Simulation summary

## orthorhombic LaHfN3 (Pmmn)
DFT-HSE06 results
calculated bandgap energy: 1.32 eV

## rhombohedral CaCoTc2O6 (R3), start: r²SCAN
G0W0@r2SCAN results
G0W0 quasiparticle band gap (r2SCAN starting point): 1.76 eV
smallest same-spin direct gap from G0W0 on top of r²SCAN: 2.01 eV
spin splitting of the conduction band edge (r2SCAN+G0W0): 0.28 eV
spin splitting ΔE_VBM (G₀W₀/r²SCAN): 0.08 eV